Formula & Symmetry & System & Method & Calculated VBM–CBM gap [eV] \\
\hline
MgCd$_2$Hg$_2$Te$_5$ & Imm2, No. 44 & under biaxial strain of +3% in the (001) plane & GW (G0W0 from r²SCAN) & 0.82 \\